[SevenNet-l3i5 (machine-learned potential)] La-Ag-Al compound LaAg2Al2 (I4/mmm, tetragonal): isotropic shear modulus μ (Hill approximation) = 19.55 GPa, VRH Young's modulus = 53.72 GPa, elastic stiffness c11 = 87.04 GPa, elastic stiffness c12 = 55.21 GPa, elastic stiffness c13 = 66.64 GPa, elastic stiffness c33 = 93.38 GPa
[OFR2] CrB-type NbB (Cmcm, orthorhombic), (001) biaxial strain, ε = -0.8%: near-Fermi-level density of states (DOS, window half-width ≈ 0.2 eV) = 0.228 states/eV per atom, mean magnitude of the group velocity on the Fermi surface = 6.004 10⁵ m/s, E_strain = 2.862 meV atom⁻¹, average in-plane stress (σ_xx + σ_yy)/2 (tensile > 0) = -4.917 GPa
[DFT-PBEsol] LaLu3N2Se2F2 (Cm, monoclinic), (010) biaxial strain, ε = +1%: minimum optical phonon frequency ω_min at the Γ point (imaginary modes negative) = 63.10 1/cm, orientationally averaged electronic relative permittivity ε_r,∞ = 6.223, mean long-wavelength refractive index = 2.494
[DFT-PBEsol] ordered Ga0.75Al0.25As0.5Sb0.5 (Cmm2, orthorhombic): Debye temperature from elastic constants = 293.1 K